First-principles data

Formula; Symmetry; Case; Method; Remark; Result
perovskite yttrium orthoferrite; -; -; r²SCAN+U; -; "rms displacement of O along the a axis at 298 K 0.073 Å; √⟨u_b²⟩ of O at 298 K 0.078 Å; root-mean-square displacement of oxygen along the c axis at 298 K 0.075 Å"
LaTiSbO6; P312; conduction electrons; HSE06+SOC; -; "absolute Seebeck coefficient S(T = 300 K) at doping level N = 1e+18 cm⁻³ -503 μV K⁻¹; absolute Seebeck coefficient S(T = 300 K) at doping level N = 1e+19 cm⁻³ -308 μV K⁻¹; absolute Seebeck coefficient S(T = 300 K) at doping level N = 1e+20 cm⁻³ -134 μV K⁻¹; absolute Seebeck coefficient S(T = 300 K) at doping level N = 1e+21 cm⁻³ -39 μV K⁻¹"
Rb3TaS4; Pnma; temp. 300 K; r²SCAN+rVV10; -; "lattice thermal conductivity (kL) 0.33 W/m-K; monoisotopic lattice thermal conductivity 0.33 W/m-K; lattice thermal conductivity of a polycrystal with 100 nm grains 0.31 W/m-K; lattice heat diffusivity 0.27 mm²/s; CV 1.23 MJ/(m³ K); heat-capacity-weighted mean anharmonic linewidth relative to frequency (%) 6.9"
Sr6CaHf(BO3)6; R-3; electrons; r²SCAN+SOC; -; "absolute Seebeck coefficient S(T = 900 K) at doping level N = 1e+18 cm⁻³ -719 μV K⁻¹; absolute Seebeck coefficient S(T = 900 K) at doping level N = 1e+19 cm⁻³ -521 μV K⁻¹; absolute Seebeck coefficient S(T = 900 K) at doping level N = 1e+20 cm⁻³ -325 μV K⁻¹; absolute Seebeck coefficient S(T = 900 K) at doping level N = 1e+21 cm⁻³ -140 μV K⁻¹"
β-lead dioxide; -; -; r2SCAN; -; "mean Pb on-site force constant 293 N/m; mean O on-site force constant 162 N/m"
SrCa5O6; C2/m; -; HSE06; -; "electronic dielectric constant 3.35; RI 1.83; refractive index anisotropy (Δn) 0.001; below-bandgap Fresnel reflectance 0.086; electronic polarisability 18.1 Å³ per formula unit"
Ni7(TeO3)6Cl2; R-3; -; r²SCAN+U and HSE06; -; highest polar LO phonon frequency 806 cm-1
Ge3As2P; C2/m; -; r²SCAN+SOC; The undoped crystal's own electrons and holes change the coefficient by 10 μV/K or more up to 10¹⁸ per cm³ at 600 K and up to 10¹⁹ at 900 K, and the second set's often at heavier doping and lower temperature too. Those values hang on the gap, and on giving electrons and holes the same relaxation time. r2SCAN usually makes a gap too narrow. HSE06 gives these bands a gap of 0.98 eV; "thermoelectric power of the undoped crystal along its lowest-resistivity direction at 600 K 382 μV K⁻¹; thermoelectric power of the undoped crystal along its lowest-resistivity direction at 900 K 243 μV K⁻¹; S (undoped, second-best conducting axis, 600 K) -192 μV K⁻¹; S (undoped, second-best conducting axis, 900 K) -142 μV K⁻¹; thermoelectric power of the undoped crystal along its least conducting principal axis at 600 K -691 μV K⁻¹; thermoelectric power of the undoped crystal along its least conducting principal axis at 900 K -544 μV K⁻¹"
Hf2TiS6; C2/m; electrons; HSE06+SOC; -; "absolute Seebeck coefficient S(T = 600 K) at doping level N = 1e+18 cm⁻³ -709 μV K⁻¹; absolute Seebeck coefficient S(T = 600 K) at doping level N = 1e+19 cm⁻³ -511 μV K⁻¹; absolute Seebeck coefficient S(T = 600 K) at doping level N = 1e+20 cm⁻³ -315 μV K⁻¹; absolute Seebeck coefficient S(T = 600 K) at doping level N = 1e+21 cm⁻³ -130 μV K⁻¹"
VW2Mo; F-43m; -; PBEsol+SOC; -; "resistivity temperature coefficient α at 300 K 0.39 % per K; ρ(77 K) 0.49 μΩ·cm; 8 nm wire resistivity at 300 K along the best of three axes 16 μΩ·cm; current-weighted carrier mean free path ℓ (300 K) 19 nm; transport relaxation time τtr (Drude model, 300 K) 21 fs; electronic contribution to the thermal conductivity at 300 K (Wiedemann–Franz law) 150 W/m-K"
pyrochlore lutetium titanate; -; conduction electrons; r²SCAN+SOC; -; "absolute Seebeck coefficient S(T = 300 K) at doping level N = 1e+18 cm⁻³ -530 μV K⁻¹; absolute Seebeck coefficient S(T = 300 K) at doping level N = 1e+19 cm⁻³ -335 μV K⁻¹; absolute Seebeck coefficient S(T = 300 K) at doping level N = 1e+20 cm⁻³ -167 μV K⁻¹; absolute Seebeck coefficient S(T = 300 K) at doping level N = 1e+21 cm⁻³ -79 μV K⁻¹"
MgHg4Te5; I-4m2; -; r²SCAN+SOC; The undoped crystal's own electrons and holes change the coefficient by 10 μV/K or more up to 10¹⁹ per cm³ at 300 K, up to 10¹⁹ at 600 K and up to 10²⁰ at 900 K, and the second set's often at heavier doping and lower temperature too. Those values, of which some even have their sign reversed, hang on the gap, and on giving electrons and holes the same relaxation time. r2SCAN usually makes a gap too narrow. HSE06 gives these bands a gap of 0.22 eV; "undoped electrical conductivity over relaxation time along the a axis at 300 K 0.47 ×10¹⁸ per Ω m s; undoped electrical conductivity over relaxation time along the a axis at 600 K 1.3 ×10¹⁸ per Ω m s; undoped electrical conductivity over relaxation time along the a axis at 900 K 2.3 ×10¹⁸ per Ω m s; intrinsic c-axis conductivity normalised by the relaxation time τ at 300 K 0.33 ×10¹⁸ per Ω m s; intrinsic c-axis conductivity normalised by the relaxation time τ at 600 K 0.97 ×10¹⁸ per Ω m s; intrinsic c-axis conductivity normalised by the relaxation time τ at 900 K 1.8 ×10¹⁸ per Ω m s"